Computed values

HLE17 run on MgGa2SnN4 (space group No. 25), under uniaxial strain of -3.6% in the [010] direction finished: theoretical VBM–CBM gap = 1.0 eV
MVS run on Ta3NbW2Ag2 (space group No. 25), at 6 gigapascals finished: theoretical VBM–CBM gap = 0.0 eV